Relaxed structures from a DFT study of C on O's site next to Sr on Hf's site in HfZrO4 (Pc); polar orthorhombic phase, Hf and Zr in alternate (001) planes, at a 3-fold site of O

They can include metastable forms, forms that only their symmetry keeps from distorting, and reference structures, such as a clean host or a free molecule. Many lattices were held, and may come from another functional. Learned potentials proposed many of the starting structures, and made any amorphous part.

A supercell with the defect (1 C, 15 Hf, 63 O, 1 Sr and 16 Zr atoms), relaxed in r2SCAN:
96
Lattice="10.5309 0 -0.0159 -0.0154 5.0511 10.1562 5.2654 -10.1022 -0.008" pbc="T T T"
Hf 10.68 -3.923 0.02
Hf 8.06 -1.207 -0.004
Sr 5.351 -8.829 0.118
O 6.603 -5.249 1.203
O 3.976 -4.796 1.23
O 6.644 -0.214 1.245
O 4.083 0.131 1.212
O 11.944 -5.297 1.288
O 9.297 -5.025 1.281
O 1.391 -0.401 1.319
O 9.156 0.025 1.399
O 14.022 -7.32 1.694
O 11.136 -7.958 1.833
O 5.935 -2.922 1.787
O 8.599 -2.323 1.754
O 11.162 -2.984 1.855
O 3.307 -2.139 1.871
O 8.086 -7.283 1.959
Zr 7.705 -3.924 2.522
Zr 12.974 -3.843 2.513
Zr 5.155 -1.24 2.537
Zr 10.321 -1.246 2.545
Zr 2.557 0.764 2.515
Zr 7.721 1.146 2.516
C 6.762 -7.513 2.629
Zr 10.415 -6.231 2.607
Zr 5.014 -6.102 2.579
O 6.472 -5.172 3.843
O 11.74 -5.241 3.826
O 9.118 -4.852 3.822
O 3.829 -4.845 3.831
O 6.507 -0.184 3.799
O 1.215 -0.228 3.868
O 3.926 0.135 3.873
O 9.111 0.199 3.861
O 7.134 -7.791 4.058
O 12.419 -7.874 4.308
O 15.058 -7.252 4.321
O 7.167 -2.821 4.311
O 9.772 -7.245 4.37
O 12.428 -2.872 4.369
O 4.541 -2.201 4.368
O 9.797 -2.194 4.378
Hf 8.073 -6.151 5.094
Hf 13.344 -6.233 5.089
Hf 10.706 -3.862 5.089
Hf 5.444 -3.849 5.107
Hf 2.81 -1.214 5.12
Hf 8.062 -1.182 5.091
Hf 10.646 1.146 5.067
Hf 5.452 1.178 5.07
O 6.688 -5.195 6.318
O 11.958 -5.236 6.333
O 9.321 -4.865 6.323
O 14.6 -4.863 6.328
O 11.94 -0.176 6.334
O 6.703 -0.14 6.307
O 4.03 0.212 6.331
O 9.336 0.195 6.355
O 0.716 2.22 6.785
O 8.6 2.865 6.849
O 11.205 -2.894 6.907
O 5.966 -2.84 6.858
O 3.303 -2.187 6.859
O 8.605 -2.157 6.876
O 5.948 2.186 6.87
O 3.3 2.892 6.857
Zr 10.371 -6.22 7.604
Zr 15.654 -6.213 7.635
Zr 7.722 -3.857 7.644
Zr 13.013 -3.892 7.626
Zr 5.078 -1.153 7.589
Zr 10.361 -1.199 7.63
Zr 2.446 1.204 7.61
Zr 7.736 1.203 7.6
O 6.613 -5.365 8.817
O 14.283 -4.996 8.827
O 6.487 -0.159 8.849
O 11.729 -5.247 8.878
O 9.154 -4.825 8.873
O 11.745 -0.196 8.887
O 9.109 0.206 8.891
O 3.841 0.329 8.865
O 7.263 -2.777 9.332
O 4.434 -1.966 9.286
O 7.13 2.188 9.41
O 9.802 2.81 9.43
O 4.517 2.889 9.428
O 12.441 -2.875 9.455
O 9.812 -2.151 9.515
O 1.876 2.132 9.494
Hf 10.695 -3.883 10.113
Hf 8.002 -1.131 10.086
Hf 13.328 -1.125 10.092
Hf 5.397 1.175 10.102
Hf 2.778 3.856 10.092

A supercell with the defect (1 C, 15 Hf, 63 O, 1 Sr and 16 Zr atoms), relaxed in HSE06:
96
Lattice="10.5309 0 -0.0159 -0.0154 5.0511 10.1562 5.2654 -10.1022 -0.008" pbc="T T T"
Hf 10.679 -3.918 0.029
Hf 8.06 -1.211 0.006
Sr 5.351 -8.83 0.128
O 6.614 -5.232 1.209
O 3.99 -4.808 1.24
O 4.083 0.129 1.224
O 11.96 -5.28 1.297
O 9.311 -5.045 1.284
O 1.399 -0.398 1.328
O 6.65 -0.202 1.25
O 9.159 0.015 1.41
O 14.027 -7.328 1.69
O 8.617 -2.341 1.738
O 11.148 -7.938 1.82
O 11.178 -2.969 1.843
O 5.949 -2.898 1.773
O 3.321 -2.156 1.848
O 8.049 -7.307 1.937
Zr 7.701 -3.916 2.531
Zr 12.979 -3.837 2.521
Zr 5.149 -1.237 2.543
Zr 2.549 0.765 2.527
Zr 7.72 1.146 2.524
C 6.755 -7.519 2.625
Zr 10.431 -6.224 2.618
Zr 5.012 -6.105 2.589
Zr 10.322 -1.247 2.552
O 6.459 -5.161 3.84
O 11.732 -5.226 3.833
O 3.816 -4.861 3.835
O 9.107 -4.864 3.82
O 6.493 -0.17 3.799
O 1.201 -0.219 3.873
O 3.913 0.121 3.882
O 9.099 0.189 3.869
O 7.136 -7.777 4.037
O 12.414 -7.864 4.293
O 9.771 -7.255 4.348
O 15.054 -7.261 4.316
O 7.162 -2.81 4.293
O 4.533 -2.218 4.345
O 12.422 -2.859 4.353
O 9.79 -2.205 4.361
Hf 8.079 -6.156 5.097
Hf 13.347 -6.24 5.099
Hf 10.71 -3.852 5.099
Hf 5.445 -3.845 5.115
Hf 2.813 -1.221 5.133
Hf 8.063 -1.188 5.101
Hf 10.643 1.147 5.077
Hf 5.452 1.182 5.078
O 6.707 -5.181 6.317
O 11.976 -5.223 6.341
O 9.339 -4.879 6.325
O 14.619 -4.878 6.336
O 11.958 -0.164 6.343
O 6.72 -0.126 6.312
O 4.05 0.196 6.343
O 9.352 0.183 6.364
O 5.984 -2.821 6.838
O 3.323 -2.21 6.844
O 0.73 2.232 6.776
O 8.614 2.849 6.84
O 3.315 2.876 6.842
O 11.223 -2.876 6.894
O 8.625 -2.175 6.861
O 5.962 2.204 6.855
Zr 10.372 -6.22 7.611
Zr 15.656 -6.221 7.642
Zr 13.014 -3.893 7.638
Zr 5.081 -1.159 7.603
Zr 10.361 -1.202 7.641
Zr 2.449 1.208 7.619
Zr 7.733 1.21 7.609
Zr 7.722 -3.854 7.651
O 6.608 -5.357 8.815
O 14.274 -5.009 8.83
O 11.716 -5.234 8.879
O 9.143 -4.831 8.877
O 11.734 -0.19 8.895
O 6.473 -0.145 8.855
O 9.095 0.197 8.893
O 3.829 0.318 8.875
O 7.24 -2.752 9.302
O 4.415 -1.985 9.272
O 12.427 -2.867 9.441
O 7.12 2.202 9.394
O 9.795 2.8 9.415
O 4.505 2.882 9.409
O 9.797 -2.164 9.498
O 1.866 2.143 9.473
Hf 10.693 -3.88 10.122
Hf 7.996 -1.131 10.089
Hf 13.328 -1.131 10.101
Hf 5.393 1.183 10.112
Hf 2.774 3.854 10.095

A supercell with the defect (1 C, 15 Hf, 63 O, 1 Sr and 16 Zr atoms), relaxed in PBEsol:
96
Lattice="10.5309 0 -0.0159 -0.0154 5.0511 10.1562 5.2654 -10.1022 -0.008" pbc="T T T"
Hf 10.679 -3.922 0.021
Hf 8.06 -1.209 -0.005
Sr 5.349 -8.836 0.116
O 6.603 -5.251 1.21
O 3.976 -4.794 1.237
O 4.082 0.132 1.22
O 11.945 -5.294 1.295
O 9.297 -5.033 1.287
O 1.387 -0.404 1.325
O 6.642 -0.213 1.251
O 9.153 0.025 1.404
O 14.016 -7.322 1.693
O 8.609 -2.332 1.747
O 11.138 -7.952 1.828
O 5.941 -2.917 1.782
O 8.066 -7.295 1.948
O 11.167 -2.98 1.853
O 3.311 -2.142 1.866
Zr 7.701 -3.928 2.519
Zr 12.973 -3.845 2.512
Zr 5.15 -1.239 2.534
Zr 10.319 -1.244 2.543
Zr 2.55 0.759 2.519
Zr 7.714 1.143 2.515
C 6.762 -7.501 2.631
Zr 10.421 -6.225 2.61
Zr 5.008 -6.109 2.578
O 6.476 -5.179 3.846
O 11.744 -5.24 3.83
O 3.832 -4.845 3.836
O 9.121 -4.849 3.824
O 6.503 -0.185 3.802
O 1.213 -0.231 3.874
O 3.924 0.135 3.878
O 9.106 0.198 3.863
O 7.14 -7.789 4.041
O 12.42 -7.876 4.301
O 15.059 -7.253 4.317
O 7.169 -2.825 4.3
O 9.774 -7.241 4.364
O 12.432 -2.875 4.364
O 4.542 -2.201 4.36
O 9.798 -2.191 4.373
Hf 13.348 -6.235 5.089
Hf 8.078 -6.147 5.094
Hf 5.447 -3.851 5.102
Hf 10.708 -3.859 5.088
Hf 2.814 -1.216 5.12
Hf 8.061 -1.185 5.09
Hf 10.644 1.143 5.067
Hf 5.453 1.179 5.07
O 6.687 -5.194 6.326
O 11.959 -5.237 6.339
O 9.322 -4.864 6.33
O 14.601 -4.863 6.335
O 11.941 -0.176 6.341
O 6.704 -0.138 6.314
O 4.031 0.211 6.339
O 9.336 0.193 6.361
O 5.973 -2.833 6.849
O 0.72 2.224 6.779
O 8.606 2.861 6.846
O 11.212 -2.89 6.902
O 3.311 -2.192 6.859
O 8.611 -2.161 6.872
O 5.953 2.19 6.866
O 3.306 2.888 6.854
Zr 10.369 -6.22 7.603
Zr 15.653 -6.212 7.634
Zr 7.719 -3.857 7.642
Zr 13.01 -3.895 7.622
Zr 5.076 -1.154 7.589
Zr 10.36 -1.198 7.629
Zr 2.443 1.203 7.61
Zr 7.735 1.202 7.599
O 6.609 -5.363 8.82
O 14.281 -4.997 8.828
O 11.727 -5.248 8.88
O 9.152 -4.826 8.876
O 6.486 -0.161 8.851
O 11.742 -0.195 8.891
O 9.107 0.208 8.893
O 3.838 0.327 8.868
O 7.257 -2.78 9.322
O 4.44 -1.967 9.289
O 12.441 -2.876 9.446
O 7.13 2.185 9.403
O 9.802 2.813 9.424
O 4.518 2.888 9.421
O 9.809 -2.151 9.502
O 1.874 2.132 9.486
Hf 10.695 -3.881 10.111
Hf 7.998 -1.132 10.082
Hf 13.33 -1.125 10.092
Hf 5.397 1.172 10.102
Hf 2.78 3.857 10.09

A supercell with the defect (1 C, 15 Hf, 63 O, 1 Sr and 16 Zr atoms), relaxed in RPBE:
96
Lattice="10.5309 0 -0.0159 -0.0154 5.0511 10.1562 5.2654 -10.1022 -0.008" pbc="T T T"
Hf 10.679 -3.926 0.013
Sr 5.355 -8.821 0.124
O 6.591 -5.267 1.199
O 3.962 -4.781 1.226
O 6.635 -0.226 1.242
O 4.077 0.14 1.202
O 11.934 -5.314 1.284
O 9.282 -5.016 1.279
O 1.371 -0.41 1.311
O 9.153 0.038 1.39
O 14.02 -7.318 1.707
O 11.126 -7.969 1.847
O 5.921 -2.936 1.807
O 8.589 -2.31 1.774
O 11.149 -2.997 1.877
O 3.293 -2.124 1.897
O 8.089 -7.287 1.962
Zr 7.701 -3.93 2.509
Zr 12.97 -3.848 2.503
Zr 5.151 -1.235 2.526
Zr 10.315 -1.242 2.537
Zr 2.551 0.755 2.502
Zr 7.715 1.146 2.504
C 6.757 -7.517 2.623
Zr 10.408 -6.233 2.593
Zr 5.014 -6.104 2.564
O 11.75 -5.26 3.814
O 6.482 -5.188 3.836
O 3.843 -4.83 3.821
O 9.126 -4.839 3.812
O 6.514 -0.2 3.791
O 9.116 0.211 3.847
O 1.221 -0.246 3.861
O 3.931 0.152 3.862
O 7.136 -7.811 4.057
O 12.433 -7.894 4.316
O 15.069 -7.237 4.326
O 7.186 -2.846 4.326
O 9.779 -7.229 4.378
O 12.45 -2.9 4.388
O 4.56 -2.176 4.388
O 9.815 -2.173 4.396
Hf 13.345 -6.232 5.078
Hf 8.069 -6.149 5.084
Hf 5.445 -3.85 5.096
Hf 10.703 -3.866 5.078
Hf 2.81 -1.215 5.113
Hf 8.059 -1.181 5.083
Hf 10.646 1.147 5.056
Hf 5.451 1.177 5.063
O 11.938 -5.252 6.328
O 6.666 -5.211 6.32
O 9.3 -4.85 6.32
O 14.58 -4.847 6.324
O 6.685 -0.153 6.306
O 11.923 -0.186 6.329
O 4.01 0.226 6.325
O 9.319 0.208 6.35
O 0.705 2.214 6.797
O 5.95 -2.854 6.881
O 11.191 -2.91 6.928
O 3.286 -2.17 6.892
O 8.588 -2.143 6.898
O 5.937 2.175 6.887
O 3.29 2.899 6.869
O 8.59 2.878 6.865
Zr 10.363 -6.217 7.592
Zr 15.65 -6.203 7.627
Zr 7.714 -3.859 7.638
Zr 13.009 -3.902 7.613
Zr 10.357 -1.197 7.617
Zr 5.072 -1.149 7.58
Zr 2.438 1.2 7.599
Zr 7.734 1.201 7.59
O 6.611 -5.371 8.815
O 14.299 -4.974 8.823
O 6.502 -0.175 8.836
O 3.848 0.343 8.848
O 11.741 -5.265 8.868
O 9.162 -4.817 8.86
O 11.753 -0.208 8.875
O 9.12 0.219 8.881
O 4.482 -1.932 9.32
O 7.288 -2.816 9.358
O 7.152 2.165 9.426
O 9.819 2.829 9.442
O 4.536 2.903 9.441
O 12.471 -2.898 9.469
O 9.835 -2.13 9.524
O 1.891 2.114 9.509
Hf 10.699 -3.882 10.1
Hf 8.003 -1.138 10.073
Hf 13.331 -1.124 10.081
Hf 5.4 1.169 10.092
Hf 8.05 3.848 10.14
Hf 2.778 3.856 10.084
